Simulation summary

bare α-quartz SiO2(0001), closed by siloxane bridges, band of the torsion of CH3 bonded to N (one mode per cell) at the reacting site after the step Hf(NEtMe)4 → Hf(NEtMe)3* + NEtMe*, 1.4 nm² per periodic cell by r²SCAN+rVV10 (remark: the product may have lower forms; less sure, as it couples to atoms that were held) → portion of the band attributable to the stated motion 74 %